- MgY<sub>2</sub>Ag [P4mm, no. 99]: HSE06 hybrid DFT calculated E<sub>g</sub> 0.00 eV
- GeSi<sub>2</sub>C<sub>3</sub> [P3m1, no. 156], at the lattice parameters of TiSi<sub>2</sub>C<sub>3</sub>: r2SCAN meta-GGA nearest-neighbor distance averaged over all atoms 1.929 Å, mean distance between the germanium site and the 4 closest atoms 1.969 Å
- AgPbSeI [R3m, no. 160]: DFT (PBEsol) static ε<sub>r</sub> 37.3
- Al<sub>2</sub>AsSb [Pmm2, no. 25]: PET-MAD-S 1.6 (machine-learned potential) atomic volume 26.1 Å^3/atom